First-principles data

An O atom (bonded to 1 In and 3 Zn; 3.56 Å from the defect) at an O vacancy (charge +2; the missing O was bonded to 1 In and 3 Zn; nearest metals Zn at 2.1 Å, Zn at 2.1 Å, In at 2.5 Å, Zn at 2.8 Å and In at 3.3 Å) in amorphous indium-zinc oxide (1:3 In:Zn) was studied in HSE06 on r²SCAN geometries (remark: such values missed their lab check; a learned potential made the glass), where its quadrupole coupling C_Q of ¹⁷O equals -1.49 MHz.
Within r²SCAN ΔSCF, antisite Ga on the As sublattice paired with a Te-on-As substitution in gallium arsenide GaAs (charge -1, atom: Te with 4 Ga at 2.64 to 2.74 Å, part of the defect) (remark: such values missed their lab check, which had only other elements; one k-point can split like atoms by about 0.3 eV) is found to have a core-level Te 3d binding-energy shift (relative to Te on As's site at charge +1) of -0.57 eV, an initial-state part of the Te 3d shift (relative to Te on As's site at charge +1) of -0.56 eV and a final-state (screening) part of the Te 3d shift (relative to Te on As's site at charge +1) of -0.01 eV.
The band of the bend of OH bonded to two Al (the highest in wavenumber of 3 such; one mode per cell) at the reacting site after the step O-SiMe3* + Al2Me6 → O-Al2Me5* + SiMe4 (earlier: SiMe3(NMe2) binds at O-H and loses NMe2 as HNMe2) on hydroxylated α-Al2O3(0001), with 15.3 bridging OH per nm² (1.4 nm² cell) was studied in r²SCAN+rVV10 (remark: such values missed their lab check in r2SCAN+rVV10; the product may have lower forms), where its harmonic wavenumber equals 1032 cm-1 and its harmonic wavenumber with D in place of H equals 764 cm-1.
Within one-shot HSE06 on r²SCAN+rVV10 orbitals and geometries, a vacuum-separated ZrO2 (011) slab containing 8 cation planes and constructed from the non-centrosymmetric orthorhombic structure (space group Pca2_1) (polar c axis, coverage of 3 HCl per 38 Å² on each face) (remark: not checked against measurements; it may have no barrier to the lower form; sensitive to the arrangement of H; only metastable; the k-mesh can miss a band edge) is found to have an electron affinity (polarization's negative face) of 4.10 eV.
Within PBEsol, Ta diffusion along the Σ7 (21-30)[0001] symmetric tilt grain boundary in hcp Ru (remark: the same calculation in r2SCAN missed its lab check) is found to have a segregation energy from its most stable site in bulk Ru (negative if bound) of -1.14 eV.
An In-on-Ga substitution paired with a H interstitial defect in monoclinic Ga2O3 (charge +1, on the Ga site with 6 O at 1.94 to 2.07 Å, atom: Ga with 4 O at 1.81 to 1.93 Å, 2.3 Å from the defect) was studied in PBEsol ΔSCF on r²SCAN geometries (remark: such values missed their lab check, which had only other elements), where its core-level Ga 2p binding-energy shift (relative to the same site in the perfect crystal) equals 0.75 eV and its core-level Ga 2p binding-energy shift (relative to the mean over Ga's sites in the perfect crystal) equals 0.82 eV.
the reaction Ni(CH2CHCH)(Cp)* → Ni(Cp)* + CH2CHCH* on Ni/Si-terminated NiSi(010) (axes b < a < c) was studied in RPBE//rev-vdW-DF2 (remark: this method puts whole depositions too far uphill; an adsorbate's ring lies on the surface, and has nearly left its metal), where its reaction energy (each species adsorbed separately) equals -0.96 eV.
subsurface interstitial F under the stepped Rh(211) surface (1.4 F atoms/nm², most stable site 2.15 to 4.3 Å deep) was studied in rev-vdW-DF2 (remark: this method missed its lab check on pure metals; metastable, as a structure with a displaced host atom lies lower), where its absorption energy (F taken from gaseous HF minus ½ H2, negative if exothermic) equals 5.04 eV and its energy relative to F on the surface equals 5.58 eV.